Simulation summary

We ran r2SCAN+rVV10 on Na₂ScH₄ (R-3m, no. 166) and found that its enthalpy of formation is -0.36 eV/atom.

We ran r2SCAN+rVV10 on KTaNbO₅ (Amm2, no. 38) and found that its photon-energy span of the optically clear window above the lowest-lying plasmon mode is 1.90 eV, its hyperbolic bandwidth is 0.70 eV, its C* is 30, its lightness in CIE L*a*b* colour space is 43, its a* (CIE 1976 L*a*b*) is 27 and its b* component in CIE L*a*b* color space is 13.